{"compound": "fluorinated Y₂O₃(111) surface of the bixbyite phase at a F coverage of 3.1 nm⁻²", "system": "reaction Y* + F* + Hacac(g) → Y(acac)* + HF(g) at a top Y atom (originally bonded to 3 O and 3 F), simulation cell with a 1.94 nm² cross-section parallel to the surface", "method": "RPBE//r²SCAN+rVV10", "remark": "not checked against measurements; a state may be metastable", "reaction energy ΔE for taking up the ligand [eV]": 1.02}
{"compound": "α-AlF₃ (112̄0) surface", "system": "reaction AlCl* + F* + HCl(g) → AlCl2* + HF(g) at a top Al atom (originally bonded to 5 F), simulation cell with a 1.39 nm² cross-section parallel to the surface", "method": "rev-vdW-DF2//r²SCAN+rVV10", "remark": "not checked against measurements; a state may be metastable", "reaction energy ΔE for taking up the ligand [eV]": 0.77}